Calculated properties

r2SCAN+rVV10 predicts that YMoN3 [C2/c] has an electrons' distance to the next band at their edge of 0.28 eV, a holes' least distance to the next band, among the states near their edge of 0.10 eV, a hole mass in the lightest direction of 0.61 mₑ, a hole mass in the heaviest direction of 2.08 mₑ, a distance from the holes' edge to the other spin's of 0.00 eV and a holes' distance to the next band at their edge of 0.25 eV. Ziman's formula (on r2SCAN's electron-phonon coupling, with PBEsol's spin-orbit correction) gives HfZr3N4 [P-3m1] (spin-orbit: if heavy) a rise of the phonon-limited resistivity with temperature at 300 K of 0.457 % per K. r2SCAN predicts that A15 V3As [Pm-3n] has a magnetic moment of 0.00 μB per atom. a photodiode's simulation (drift-diffusion, with HSE06's gap and AMSET on r2SCAN's bands) gives Mg2PN3 [Cmc21] a photodiode bandwidth of 6.50 GHz, a bandwidth-efficiency product of 1.12 GHz, a saturation current density of 1707.5 A/cm² and a quantum efficiency at 213 nm of 17 %. r2SCAN predicts that jimboite (manganese orthoborate) has a bulk modulus of 134 GPa. strained cells' levels (r2SCAN, without spin-orbit coupling) gives Rb2Sn2O3 [I213] an electrons' deformation potential of 2.0 eV. r2SCAN predicts that Ti8ON3 [C2/m] has a volume of 12.3 Å³ per atom. r2SCAN gives Cu2CdSiSe3S [Cm] a lattice thermal conductivity along a at 300 K by the Boltzmann equation in r2SCAN of 3.47 W/(m K), a lattice thermal conductivity along b at 300 K by the Boltzmann equation in r2SCAN of 3.33 W/(m K), a lattice thermal conductivity along c at 300 K by the Boltzmann equation in r2SCAN of 3.12 W/(m K), a free path beyond which half of the heat is carried at 300 K by the Boltzmann equation in r2SCAN of 136.8 nm, a mean lattice thermal conductivity with one isotope of each element at 300 K by the Boltzmann equation in r2SCAN of 3.27 W/(m K) and a share of the heat-carrying phonons' scattering that is by four-phonon collisions at 300 K by the Boltzmann equation in r2SCAN of 14.3 %. Meep, on r2SCAN+rVV10 predicts that La4O [Pm-3m] has a contrast of the mask's dense lines of 95.3 % and a mask's difference in best focus between two pitches of 17.2 nm. r2SCAN, with a whole hole predicts that HfTeO5 [C2/c] (element: O, hole: whole) has a first inflection of the O K edge with a whole hole of 530.6 eV, a first peak of the O K edge with a whole hole of 531.3 eV, a cross-section at the first peak of the O K edge with a whole hole of 0.506 Mb and a tallest peak of the O K edge with a whole hole of 537.3 eV. G0W0 from r2SCAN gives Ga3AlSb4 [P-43m] a complexity factor of the holes by G0W0 of 2.0, a hole mass by G0W0, in the lightest direction of 0.31 mₑ, a hole mass by G0W0, in the heaviest direction of 0.31 mₑ, an assured complexity factor of the holes by G0W0 of 2.0 and an assured density-of-states mass of the holes by G0W0 of 0.50 mₑ. derived from displacements and Berry phases for the dielectric response (r2SCAN) predicts that Y3CoO6 [Cmc21] has a mean frequency of the polar vibrations of 254 cm⁻¹.